DFT results

| Compound | Symmetry | System | Method | Remark | E_vac − E_VBM [eV] |
|---|---|---|---|---|---|
| HfPt2S3Se3 | Cm | sheet, 2 layers | SCAN+rVV10 | doubtful | 5.7 |
| NbCoTe2 | P3m1 | sheet, 1 layer | TM | doubtful | 4.8 |
| Hf2Pt2S3Se5 | - | V_Se[0] defect (site 2 of 3) in a sheet, 36-atom cell | DFT (LDA) | doubtful | 5.7 |
| double perovskite lanthanum zinc titanate(010) surface | - | 11.2 Å film | PBEsol+U | - | 5.7 |
| CdHgTe2(100) surface | #62 | 11.6 Å film | hybrid DFT (HSE06) | - | 5.6 |
| Cd2SSe | P3m1 | (11-20) surface, 4.2 Å film | DFT (LDA) | - | 6.2 |
| BaAsF(001) surface | #63 | 6.5 Å film | optPBE-vdW | - | 3.4 |
| HgGa4As4S(11-20) surface | #160 | 6.0 Å film | AM05 | - | 5.2 |
| Pt3S2Te4 | - | two-dimensional structure | DFT-PBEsol | - | 4.7 |
| K4NaAt5 | R-3m | (11-20) surface, 7.5 Å film | hybrid DFT (HSE06) | - | 5.6 |
| Y5AsSb4 | I4/mmm | (100) surface, 4.3 Å film | hybrid DFT (HSE06) | - | 4.6 |
| Ca2ZrO4(010) surface | #55 | 9.8 Å film | r²SCAN+D3(BJ)-ATM | - | 5.2 |
| InAl4P3Sb2(11-20) surface | #160 | 8.2 Å film | SOGGA | - | 5.1 |
| Pb3SeTe2(100) surface | #59 | 8.9 Å film | DFT-PBEsol | - | 4.7 |
| AlTiSiN(10-10) surface | #186 | 4.9 Å film | DFT (r2SCAN) | doubtful: a label or description may not fit the structure that was computed | 3.9 |
| InB3N4(11-20) surface | #156 | 5.5 Å film | HSE12s | doubtful: this k-mesh is coarse for a metal | 5.7 |
| Ba2InO3Cl(100) surface | #129 | 8.4 Å film | HISS | - | 5.8 |
| hafnium disulfide | #166 | two-dimensional structure, 4 layers | HSE12 | - | 7.2 |
| SrGeV2O8(110) surface | #12 | 9.2 Å film | BLYP | - | 8.0 |
| SnZnSSe | - | Ga_Zn defect in a sheet, 1 in 9 | hybrid DFT (HSE06) | doubtful: the run may have ended in a false, metastable or unconverged electronic or spin state | 4.1 |
| In3Al2Sb5(100) surface | #119 | 4.5 Å film | r²SCAN+D3(BJ) | - | 5.0 |
| InGa3PAs3(010) surface | #1 | 8.1 Å film | optPBE-vdW | - | 5.2 |
| Bi2STeI2 | - | two-dimensional structure | HISS | doubtful | 6.9 |
| Sn3S4Se2 | - | V_Se[0] defect in a sheet, 27-atom cell | rSCAN | - | 6.0 |
| Ba2Cu2HfS5(010) surface | #12 | 7.8 Å film | vdW-DF-C09 | - | 4.0 |
| tetragonal cesium pertechnetate(001) surface | - | 13.9 Å film | DFT (LDA) | - | 7.6 |
| W3Mo2S10 | #8 | two-dimensional structure, 2 layers | HSE06+D3(BJ) | doubtful | 5.8 |
| Ga2GeS(110) surface | #122 | 15.8 Å film | OFR2 | - | 4.9 |
| Pb2SeTe(100) surface | #141 | 9.4 Å film | DFT (LDA) | - | 4.7 |
| gold(I) iodide | #12 | two-dimensional structure, 4 layers | HSE06+D3(BJ) | - | 5.4 |
| Ga2AlAsSe3(010) surface | #8 | 3.9 Å film | HSE12 | - | 6.8 |
| Fr2Tl3I5(010) surface | #12 | 5.1 Å film | hybrid DFT (HSE06) | - | 5.6 |